Calculated properties

compound  system  theory  remark  result
amorphous InGaZnO_x (In/Ga/Zn molar ratio 2/1/3)  O atom (bonded to 1 In, 1 Ga and 1 Zn; 3.02 Å from the defect) at an O vacancy (charge 0; the missing O was bonded to 2 In and 2 Zn; nearest metals In at 1.3 Å, Zn at 2.1 Å, In at 2.4 Å, Zn at 3.1 Å and Zn at 3.1 Å)  LAK on r2SCAN geometries  such values missed their lab check; a learned potential made the glass  quadrupole coupling C_Q of ¹⁷O 4.71 MHz
P-doped GaN (P63mc, 1.39% of N sites substituted, 6.1×10²⁰ cm⁻³)  neutral dopants arranged periodically, fixed undoped r2SCAN cell, without spin-orbit interaction  TASK on r2SCAN geometries  not checked against measurements  calculated band gap of the undoped host 2.982 eV
SiI3OCH3(ads) → SiI2OCH3(ads) + I(ads) on Si-terminated NbSi2(10-12)  -  harmonic transition-state theory on RPBE//rev-vdW-DF2  further bonds break past the saddle  log10 of the backward rate constant in s⁻¹ (300 °C, per site at unit coverages) 0.2; log10 of the reaction probability per collision from the gas (300 °C) -10.2
amorphous SiO2 terminated with 2.1 OSiMe3 and 2.1 OH per nm²  O atom (in O2; bonded to O, and to C of the surface) of reacted O2 (turned into CH3O2 (with CH3 from the slab, on Si)), surface concentration Γ = 0.69 nm⁻²  r2SCAN on r2SCAN+rVV10 geometries  one small patch, and a learned potential made the glass; the surface is metastable, as it has a lower form; other products may be lower; less sure, as electrons probably drifted into a level that the hole pulls down  Bader charge of O (with the core hole, counting its charge) -0.35 e; adsorbate's gain of Bader electrons with the core hole (which overstates the charge transfer) 0.45